First-principles data

Q: What does r2SCAN ΔSCF on r2SCAN+rVV10 geometries give for a Cl atom (bonded to Hf, and to La of the surface; one of 2 alike) of intact adsorbed HfCl4 on bare h-La₂O₃(0001) (surface concentration Γ = 0.83 nm⁻²) (remark: not checked against measurements)?
A: The ΔBE_initial(Cl 2p3/2) vs. Cl bonded to Hf in HfCl₄(g) is -1.57 eV.

Q: What does r2SCAN ΔSCF on r2SCAN+rVV10 geometries give for a Cl atom (in ClF2; bonded to 2 F, and to O of the surface) of reacted ClF3 (split into ClF2 (on O and Zn) and F (on Zn)) on bare wurtzite ZnO(10-10) (coverage 0.75 per nm²) (remark: not checked against measurements; other products may be lower; functionals disagree widely)?
A: The Cl 2p3/2 BE shift, initial-state part (reference: Cl bonded to 3 F in gas-phase ClF₃) is -0.64 eV.

Q: What does r2SCAN ΔSCF on r2SCAN+rVV10 geometries give for a Cl atom (bonded to W) of intact adsorbed WOCl4 on bare (110) face of NiAl (surface concentration Γ = 1.08 nm⁻²) (remark: not checked against measurements; partly dissociated, with a bond stretched by over 18%)?
A: The Cl 2p3/2 BE shift, initial-state part (adsorbate-free surface WF added, reference: Cl bonded to W in gas-phase WOCl₄) is -1.23 eV.